Simulation summary

* 4H-SiC, Zn atom occupying a C lattice site (Zn(C)), 4H polytype, hexagonal (h) C site, charge -1, 1 unpaired electron, no free-carrier scattering, 1e20 defects/cm³: PBEsol (partly with r2SCAN force constants) + T-matrix and Boltzmann transport (remark: the same calculation in r2SCAN missed its lab check on dopants that give free carriers; the defect's scattering is probably a little low; leaves out scattering by the defect's spin or reorientation; rough, as its electronic state depends on the k-points; sensitive to a small gap between the defect's levels) mean phonon-defect scattering rate from the force-constant change alone (2 THz) 3.4 ns⁻¹, mean phonon-defect scattering rate from the force-constant change alone (3 THz) 29 ns⁻¹, mean phonon-defect scattering rate from the force-constant change alone (4 THz) 180 ns⁻¹, mean phonon-defect scattering rate from the force-constant change alone (6 THz) 270 ns⁻¹, mean phonon-defect scattering rate from the force-constant change alone (8 THz) 210 ns⁻¹, mean phonon-defect scattering rate from the force-constant change alone (12 THz) 150 ns⁻¹
* zinc blende AlP [F-43m, No. 216], H atom occupying a P lattice site (H(P)), charge +2, H relaxed off the site, no free-carrier scattering, 1e20 defects/cm³: PBEsol (partly with r2SCAN force constants) + T-matrix and Boltzmann transport (remark: the same calculation in r2SCAN missed its lab check on dopants that give free carriers; the defect's scattering is probably a little low) mean phonon-defect scattering rate from the force-constant change alone (1 THz) 0.77 ns⁻¹, mean phonon-defect scattering rate from the force-constant change alone (1.5 THz) 5.5 ns⁻¹, mean phonon-defect scattering rate from the force-constant change alone (2 THz) 35 ns⁻¹, mean phonon-defect scattering rate from the force-constant change alone (3 THz) 160 ns⁻¹, mean phonon-defect scattering rate from the force-constant change alone (4 THz) 110 ns⁻¹, mean phonon-defect scattering rate from the force-constant change alone (6 THz) 87 ns⁻¹
* diamond (C), interstitial N (N(i)), neutral, 1 unpaired electron, 1e20 defects/cm³: PBEsol (partly with r2SCAN force constants) + T-matrix and Boltzmann transport (remark: the same calculation in r2SCAN missed its lab check; leaves out scattering by the defect's spin or reorientation; from a small supercell, whose images affect the defect strongly) mean phonon-defect scattering rate from the force-constant change alone (4 THz) 0.20 ns⁻¹, mean phonon-defect scattering rate from the force-constant change alone (6 THz) 1.1 ns⁻¹, mean phonon-defect scattering rate from the force-constant change alone (8 THz) 4.4 ns⁻¹, mean phonon-defect scattering rate from the force-constant change alone (12 THz) 48 ns⁻¹, mean phonon-defect scattering rate from the force-constant change alone (16 THz) 110 ns⁻¹, mean phonon-defect scattering rate from the force-constant change alone (24 THz) 80 ns⁻¹
* diamond cubic Si [Fd-3m], W on Si's site, neutral, 2 unpaired electrons, 1e20 defects/cm³: r2SCAN + T-matrix and Boltzmann transport (remark: this method missed its lab check; leaves out scattering by the defect's spin or reorientation) mean phonon-defect scattering rate from the force-constant change alone (1 THz) 0.099 ns⁻¹, mean phonon-defect scattering rate from the force-constant change alone (1.5 THz) 0.53 ns⁻¹, mean phonon-defect scattering rate from the force-constant change alone (2 THz) 1.9 ns⁻¹, mean phonon-defect scattering rate from the force-constant change alone (3 THz) 17 ns⁻¹, mean phonon-defect scattering rate from the force-constant change alone (4 THz) 120 ns⁻¹, mean phonon-defect scattering rate from the force-constant change alone (6 THz) 81 ns⁻¹
* cubic BP, interstitial N (N(i)), charge +1, no free-carrier scattering, 1e20 defects/cm³: HSE06 (partly with r2SCAN force constants) + T-matrix and Boltzmann transport (remark: the same calculation in r2SCAN missed its lab check on dopants that give free carriers; from a small supercell, whose images affect the defect strongly) mean phonon-defect scattering rate from the force-constant change alone (1.5 THz) 0.13 ns⁻¹, mean phonon-defect scattering rate from the force-constant change alone (2 THz) 0.43 ns⁻¹, mean phonon-defect scattering rate from the force-constant change alone (3 THz) 2.8 ns⁻¹, mean phonon-defect scattering rate from the force-constant change alone (4 THz) 13 ns⁻¹, mean phonon-defect scattering rate from the force-constant change alone (6 THz) 120 ns⁻¹, mean phonon-defect scattering rate from the force-constant change alone (8 THz) 92 ns⁻¹
* ZnInGaO4 [R3m, No. 160], Zr atom occupying a Zn lattice site (Zr(Zn)), ordered model, charge +2, no free-carrier scattering, 1e20 defects/cm³: PBEsol (partly with r2SCAN force constants) + T-matrix and Boltzmann transport (remark: the same calculation in r2SCAN missed its lab check on dopants that give free carriers; the defect's scattering is probably a little low; the real, disordered material conducts heat much less well) mean phonon-defect scattering rate from the force-constant change alone (0.5 THz) 0.016 ns⁻¹, mean phonon-defect scattering rate from the force-constant change alone (1 THz) 0.23 ns⁻¹, mean phonon-defect scattering rate from the force-constant change alone (1.5 THz) 1.4 ns⁻¹, mean phonon-defect scattering rate from the force-constant change alone (2 THz) 8.0 ns⁻¹, mean phonon-defect scattering rate from the force-constant change alone (3 THz) 26 ns⁻¹, mean phonon-defect scattering rate from the force-constant change alone (4 THz) 33 ns⁻¹
* alpha-Ga2O3 [R-3c, No. 167], Ti atom occupying a Ga lattice site (Ti(Ga)), charge +1, no free-carrier scattering, 1e20 defects/cm³: r2SCAN + T-matrix and Boltzmann transport (remark: this method missed its lab check on dopants that give free carriers; the defect's scattering is probably a little low) mean phonon-defect scattering rate from the force-constant change alone (1.5 THz) 0.22 ns⁻¹, mean phonon-defect scattering rate from the force-constant change alone (2 THz) 0.90 ns⁻¹, mean phonon-defect scattering rate from the force-constant change alone (3 THz) 9.6 ns⁻¹, mean phonon-defect scattering rate from the force-constant change alone (4 THz) 39 ns⁻¹, mean phonon-defect scattering rate from the force-constant change alone (6 THz) 24 ns⁻¹, mean phonon-defect scattering rate from the force-constant change alone (8 THz) 63 ns⁻¹
* wurtzite AlN, interstitial P (P(i)), charge -1, no free-carrier scattering, 1e20 defects/cm³: HSE06 (partly with r2SCAN force constants) + T-matrix and Boltzmann transport (remark: the same calculation in r2SCAN missed its lab check on dopants that give free carriers; the defect's scattering is probably a little low) mean phonon-defect scattering rate from the force-constant change alone (2 THz) 5.8 ns⁻¹, mean phonon-defect scattering rate from the force-constant change alone (3 THz) 83 ns⁻¹, mean phonon-defect scattering rate from the force-constant change alone (4 THz) 250 ns⁻¹, mean phonon-defect scattering rate from the force-constant change alone (6 THz) 180 ns⁻¹, mean phonon-defect scattering rate from the force-constant change alone (8 THz) 180 ns⁻¹, mean phonon-defect scattering rate from the force-constant change alone (12 THz) 160 ns⁻¹
* alpha-Al2O3 [R-3c, No. 167], K atom occupying an Al lattice site (K(Al)), charge -2, K relaxed off the site, no free-carrier scattering, 1e20 defects/cm³: HSE06 (partly with r2SCAN force constants) + T-matrix and Boltzmann transport (remark: the same calculation in r2SCAN missed its lab check on dopants that give free carriers; the defect's scattering is probably a little low) mean phonon-defect scattering rate from the force-constant change alone (2 THz) 1.1 ns⁻¹, mean phonon-defect scattering rate from the force-constant change alone (3 THz) 5.7 ns⁻¹, mean phonon-defect scattering rate from the force-constant change alone (4 THz) 23 ns⁻¹, mean phonon-defect scattering rate from the force-constant change alone (6 THz) 170 ns⁻¹, mean phonon-defect scattering rate from the force-constant change alone (8 THz) 180 ns⁻¹, mean phonon-defect scattering rate from the force-constant change alone (12 THz) 230 ns⁻¹
* wurtzite ZnO [P63mc, No. 186], Fe atom occupying a Zn lattice site (Fe(Zn)), charge +1, 5 unpaired electrons, no free-carrier scattering, 1e20 defects/cm³: HSE06 (partly with r2SCAN force constants) + T-matrix and Boltzmann transport (remark: the same calculation in r2SCAN missed its lab check on dopants that give free carriers; the defect's scattering is probably a little low; leaves out scattering by the defect's spin or reorientation; the longest shear waves are probably too slow) mean phonon-defect scattering rate from the force-constant change alone (0.5 THz) 0.0027 ns⁻¹, mean phonon-defect scattering rate from the force-constant change alone (1 THz) 0.042 ns⁻¹
* wurtzite GaN [P63mc], Ag on Ga's site, charge -2, no free-carrier scattering, 1e20 defects/cm³: r2SCAN + T-matrix and Boltzmann transport (remark: this method missed its lab check on dopants that give free carriers; the defect's scattering is probably a little low) mean phonon-defect scattering rate from the force-constant change alone (1 THz) 0.14 ns⁻¹, mean phonon-defect scattering rate from the force-constant change alone (1.5 THz) 0.86 ns⁻¹, mean phonon-defect scattering rate from the force-constant change alone (2 THz) 5.8 ns⁻¹, mean phonon-defect scattering rate from the force-constant change alone (3 THz) 99 ns⁻¹, mean phonon-defect scattering rate from the force-constant change alone (4 THz) 66 ns⁻¹, mean phonon-defect scattering rate from the force-constant change alone (6 THz) 77 ns⁻¹
* diamond-cubic Ge [Fd-3m, No. 227], Pt on a lattice site (Pt(Ge)), neutral, 1e20 defects/cm³: r2SCAN + T-matrix and Boltzmann transport (remark: this method missed its lab check; rough, as its electronic state depends on the k-points) mean phonon-defect scattering rate from the force-constant change alone (0.5 THz) 8.9 ns⁻¹, mean phonon-defect scattering rate from the force-constant change alone (1 THz) 170 ns⁻¹, mean phonon-defect scattering rate from the force-constant change alone (1.5 THz) 35 ns⁻¹, mean phonon-defect scattering rate from the force-constant change alone (2 THz) 45 ns⁻¹, mean phonon-defect scattering rate from the force-constant change alone (3 THz) 68 ns⁻¹, mean phonon-defect scattering rate from the force-constant change alone (4 THz) 14 ns⁻¹
* zinc blende GeSi, interstitial F (F(i)), ordered model, charge -1, no free-carrier scattering, 1e20 defects/cm³: HSE06 (partly with r2SCAN force constants) + T-matrix and Boltzmann transport (remark: the same calculation in r2SCAN missed its lab check on dopants that give free carriers; the real, disordered material conducts heat much less well) mean phonon-defect scattering rate from the force-constant change alone (0.5 THz) 0.0033 ns⁻¹, mean phonon-defect scattering rate from the force-constant change alone (1 THz) 0.057 ns⁻¹, mean phonon-defect scattering rate from the force-constant change alone (1.5 THz) 0.34 ns⁻¹, mean phonon-defect scattering rate from the force-constant change alone (2 THz) 1.6 ns⁻¹, mean phonon-defect scattering rate from the force-constant change alone (3 THz) 26 ns⁻¹, mean phonon-defect scattering rate from the force-constant change alone (4 THz) 18 ns⁻¹